First-principles data

rhombohedral NbTaNa$_2$O$_6$ (R3) by DFT-LDA => elastic constant C33 236.8 GPa, elastic constant C44 65.12 GPa, Poisson's ratio (Hill average) 0.280, longitudinal speed of sound in a polycrystal 6.419 km/s, transverse speed of sound in a polycrystal 3.549 km/s, elastic Debye temperature 521.1 K
rhombohedral In$_2$SeS (R3m) by PBE+D3(BJ) => elastic constant C33 35.14 GPa, elastic constant C44 10.39 GPa
tetragonal SnSi$_4$C$_5$ (I$\bar{4}$m2) by GGA-PBE => elastic constant C33 332.1 GPa, elastic constant C44 189.7 GPa, Poisson's ratio (Hill average) 0.183, Vickers hardness (empirical estimate) 23.25 GPa, longitudinal speed of sound in a polycrystal 9.729 km/s, transverse speed of sound in a polycrystal 6.061 km/s
rhombohedral GaIn$_2$AlO$_6$ (R3) by GGA-PBE => elastic constant C33 261.7 GPa, elastic constant C44 67.10 GPa
4H-SiC (P63mc), started as P63mc by PBEsol+D3(BJ) => elastic constant C33 555.0 GPa, elastic constant C44 157.5 GPa, Poisson's ratio (Hill average) 0.174, Vickers hardness (empirical estimate) 28.23 GPa, longitudinal speed of sound in a polycrystal 12.11 km/s, transverse speed of sound in a polycrystal 7.608 km/s [measured: C33 547 GPa (4H, single crystal, Brillouin scattering), C44 163 GPa (4H, 300 K), Poisson's ratio 0.21 (4-layer polytype, 298 K, 4H or 6H polytype), Knoop hardness 24.26 GPa (4-layer polytype, ceramic, 300 g load, mixed 4H/6H, powder with 0.6 wt% O), longitudinal speed of sound 13.5 km/s (4H); SiC (phase not stated): transverse speed of sound 7485 m/s (ceramic)]
Ga2AlP2As (P3m1), on the lattice of In2AlP2As by GGA-PBE => elastic constant C33 87.86 GPa, elastic constant C44 34.13 GPa, Poisson's ratio (Hill average) 0.085, longitudinal speed of sound in a polycrystal 4.988 km/s, transverse speed of sound in a polycrystal 3.359 km/s, elastic Debye temperature 371.3 K
ScPO4 (I-4) by revPBE+D3(BJ)-ATM => elastic constant C33 29.12 GPa, elastic constant C44 2.71 GPa, Poisson's ratio (Hill average) 0.225, longitudinal speed of sound in a polycrystal 2.916 km/s, transverse speed of sound in a polycrystal 1.738 km/s, elastic Debye temperature 215.0 K
tetragonal MgKSb (P4/nmm) by PW91 => elastic constant C33 34.39 GPa, elastic constant C44 11.38 GPa, Poisson's ratio (Hill average) 0.234, longitudinal speed of sound in a polycrystal 3.684 km/s, transverse speed of sound in a polycrystal 2.171 km/s, elastic Debye temperature 224.1 K
chalcopyrite AlCuTe$_2$ by GGA-PBEsol => elastic constant C33 79.69 GPa, elastic constant C44 34.47 GPa, Poisson's ratio (Hill average) 0.307, longitudinal speed of sound in a polycrystal 4.149 km/s, transverse speed of sound in a polycrystal 2.189 km/s, elastic Debye temperature 243.4 K [measured: Debye temperature 303 K (chalcopyrite)]
trigonal Cd$_3$S$_2$Se (P3m1), 3 GPa by GGA-PBEsol => elastic constant C33 102.4 GPa, elastic constant C44 12.59 GPa, Poisson's ratio (Hill average) 0.403, longitudinal speed of sound in a polycrystal 4.124 km/s, transverse speed of sound in a polycrystal 1.660 km/s, elastic Debye temperature 192.0 K
Mg2PCl (R3m) by PBE+D3 => elastic constant C33 33.16 GPa, elastic constant C44 10.81 GPa
tetragonal GaSc$_4$N$_5$ (I4/mmm) by GGA-PBE => elastic constant C33 352.7 GPa, elastic constant C44 156.0 GPa, Poisson's ratio (Hill average) 0.207, longitudinal speed of sound in a polycrystal 9.030 km/s, transverse speed of sound in a polycrystal 5.487 km/s, elastic Debye temperature 806.6 K
ZrSiTe (P4/nmm) by GGA-PBE => elastic constant C33 19.51 GPa, elastic constant C44 22.05 GPa, Poisson's ratio (Hill average) 0.154, longitudinal speed of sound in a polycrystal 3.706 km/s, transverse speed of sound in a polycrystal 2.370 km/s, elastic Debye temperature 273.0 K
hexagonal Ge$_3$Si (P$\bar{6}$m2) by GGA-PBE => elastic constant C33 155.9 GPa, elastic constant C44 42.80 GPa
tetragonal PbLi$_2$NAs (P4/mmm) by GGA-PBE => elastic constant C33 120.7 GPa, elastic constant C44 18.87 GPa
CdI2-type HfSe$_2$ by optB88-vdW => elastic constant C33 37.77 GPa, elastic constant C44 9.78 GPa